First-principles data

Compound & Symmetry & System & Theory & Remark & Substitution energy E_sub [eV] \\
\hline
Bi2O4Sr & R-3m, #166 & Sn replacing Bi, 1/8 substitution & DFT (LDA) & doubtful: it includes the strain energy of another functional's geometry & -0.1 \\
Pb5S2SeTe2 & C2, #5 & Bi replacing S (site 1 of 2), 1/6 substitution & rVV10 & - & 2.2 \\
AgF6Na2Tl & R3, #146 & Sn replacing Tl, 1/4 substitution & DFT (LDA) & - & -2.6 \\
AgPt3 & I4/mmm, #139 & Cd replacing Ag, 1/8 substitution & DFT (r2SCAN) & - & -0.9 \\
Al3Co2Si & Fd-3m, #227 & Fe replacing Co, 1/8 substitution & BEEF-vdW & - & 0.2 \\
Ga2HfN2V3 & P3m1, #156 & P replacing N (next to 3 Hf and 3 V), 1/8 substitution & PET-MAD-S 1.6 (machine-learned potential) & - & 2.8 \\
wurtz-stannite CZSiS & - & Pb replacing Zn, 1/4 substitution & DFT (r2SCAN) & - & 1.4 \\
Ba3CaTe4 & Cmmm, #65 & I replacing Te (next to 5 Ba and 1 Ca), 1/16 substitution & DFT-PBEsol & - & 0.0 \\
Al3In2P5 & Cm, #8 & Zn replacing Al (site 2 of 3), 1/9 substitution & hybrid DFT (HSE06) & doubtful: it includes the strain energy of another functional's geometry & 2.0 \\
LaRhGa & P4/nmm & Pb substituting for Ga, 1 in 8 & r2SCAN+rVV10+SOC & - & 0.6 \\
Li4MoO5 & P-1, #2 & P replacing O (site 2 of 5), 1/20 substitution & DFT-PBEsol & - & 6.9 \\
Ca2Rh3Zn & R-3m, #166 & Li replacing Zn, 1/4 substitution & r2SCAN+SOC & - & 1.0 \\
CaPt3Sc2 & P4/mmm, #123 & Ni replacing Pt (14-fold site), 1/12 substitution & BEEF-vdW & - & 1.4 \\
Mg2Sb2Zn & P3m1, #156 & Cd replacing Zn, 1/9 substitution & PBEsol+D3(BJ) & doubtful: it includes the strain energy of another functional's geometry & -0.1 \\
Sr7Ca3 & P-1 & Ba substituting for Sr (site 2 of 4), 1 in 21 & DFT-PBEsol & - & 0.0 \\
ζ′-Au5Sn & - & Ir replacing Au (next to 10 Au and 2 Sn), 1/20 substitution & BEEF-vdW & doubtful: it includes the strain energy of another functional's geometry & 1.0 \\
AgCu2Sb2Sr & P-3m1, #164 & Hf replacing Sr, 1/4 substitution & PET-OMat-S (machine-learned potential) & - & 1.7 \\
Pd2Ti & I4/mmm, #139 & Ni replacing Pd, 1/18 substitution & DFT-PBEsol & - & 0.4 \\
L12 Cu3Pt & - & Er replacing Pt, 1/8 substitution & DFT (r2SCAN) & doubtful: it includes the strain energy of another functional's geometry & 1.2 \\
L12 NbRu3 & - & Pt replacing Ru, 1/24 substitution & hybrid DFT (HSE06) & - & -1.3 \\
niobium(II) sulfide (NbS) & P-3m1, #164 & vanadium replacing Nb, 1/18 substitution & TM & doubtful: it includes the strain energy of another functional's geometry & 0.4 \\
YCu6Ge2 & P4/mmm & Pb substituting for Ge, 1 in 8 & DFT (r2SCAN) & - & 1.6 \\
Au2In3Sb & P-4m2, #115 & Ga replacing Au, 1/8 substitution & SevenNet-l3i5 (machine-learned potential) & - & 0.7 \\
Sc3CuZn3Si2 & P31m & In substituting for Si, 1 in 6 & DFT-PBEsol & - & 1.4 \\